Simulation summary

Q: What does MACE-MPA-0 (machine-learned potential) give for LaW2Al4 (I4/mmm)?
A: The elastic stiffness c44 is 57.61 GPa, the Poisson's ratio (Hill) is 0.284, the polycrystalline longitudinal sound velocity is 5.525 km/s, the polycrystalline transverse sound velocity is 3.033 km/s and the θD from the mean sound velocity is 383.3 K.

Task: estimate the HSE06 result for rhombohedral InGa₂B₂As₅ (R3m, No. 160).
Answer: calculated band gap 0.22 eV

Task: estimate the r2SCAN result for BaSrAsI (R3m) (+1.6% biaxial strain in the (11-20) plane, other dimensions held).
Answer: strain energy 3.822 meV per atom and average in-plane stress (tensile positive) 0.942 GPa

Task: estimate the SevenNet-l3i5 (machine-learned potential) result for hexagonal Sc₂SbBi (P6₃/mmc, No. 194) (under biaxial strain of +0.5% in the (0001) plane).
Answer: frequency of the lowest Γ-point optical mode (negative values denote imaginary frequencies) 47.27 cm⁻¹

Task: estimate the PBEsol result for monoclinic ScGa₂AlSb₄ (C2/m, No. 12).
Answer: bulk modulus K 62 GPa

Task: estimate the HSE06 result for PrSF (P4/nmm).
Answer: maximum site-projected spin moment 1.947 Bohr magnetons

Task: estimate the PET-OMat-S (machine-learned potential) result for Mg3Zn3Se4Te2 (P3m1).
Answer: elastic stiffness c44 15.15 GPa, Poisson's ratio (Hill) 0.319, polycrystalline longitudinal sound velocity 4.035 km/s, polycrystalline transverse sound velocity 2.081 km/s and θD from the mean sound velocity 230.2 K

Q: What does PBEsol give for Sr6Te2S3Se (C2)?
A: The bulk modulus K is 44 GPa.

Q: What does PBEsol give for In2GaN3 (P-3m1) (-1% biaxial strain in the (0001) plane)?
A: The calculated band gap is 0.53 eV.

Task: estimate the PBEsol result for ScCu2GaO4 (P-3m1).
Answer: static dielectric constant κ 12.0

Q: What does PBEsol give for monoclinic In₂AlBi₃ (Cm, No. 8) (at the lattice parameters of In₂AlSb₃)?
A: The average DOS within approximately ±0.2 eV of the Fermi level is 0.409 states/eV per atom.

Task: estimate the RS-DDH result for Tl3In2Cl2Br3 (Cm) (+2.4% biaxial strain in the (001) plane).
Answer: calculated band gap 3.16 eV

Q: What does PBEsol give for monoclinic KAlS₂ (C2/c, No. 15)?
A: The V/N is 26.2 Å^3/atom.

Q: What does r2SCAN give for tetragonal RuTiAl (I4mm, No. 107) (shear strain of +2.25% between the [110] and [001] directions)?
A: The net magnetic moment μ is 0.32 μB per atom.

Task: estimate the r2SCAN result for orthorhombic YScIn₂N₄ (Cmmm, No. 65).
Answer: frequency of the lowest Γ-point optical mode (negative values denote imaginary frequencies) 114.6 cm⁻¹

Task: estimate the r2SCAN result for half-Heusler TiCoAs (remark: without LO-TO splitting).
Answer: highest-frequency Γ mode without LO–TO splitting 291 cm⁻¹